Calculated properties

| Crystal | Symmetry | Case | Functional | Remark | Result |
|---|---|---|---|---|---|
| A15 Mo3Sn | Pm-3n | As substituting for Sn, 12.5% As | BEEF-vdW | - | average DOS within approximately ±0.4 eV of the Fermi level 0.607 states/eV per atom |
| kotulskite (PdTe) | - | (11-20) facet, 8.3-Å-thick slab | HSE12s | doubtful: it includes the strain energy of another functional's geometry | surface energy γ 0.45 J m-2 |
| Rb2KTcO4(100) | I-4 | 6.3-Å-thick slab | DFT (r2SCAN) | - | ionization energy 2.66 eV |
| Hf3RhCo2Al3 | - | (10-10) film, about 12 Å thick (on the ordered crystal's own axes), with Ti for the outermost Hf | DFT-PBEsol | - | average DOS within approximately ±0.2 eV of the Fermi level 0.794 states/eV per atom |